First-principles data

According to r²SCAN with the gap of HSE06, with independent particles, La2S2Se2Sr (I212121) has an Im(ñ) of the film at 248 nm of 1.59 and an optical constant n of the film at a wavelength of 248 nm of 2.79.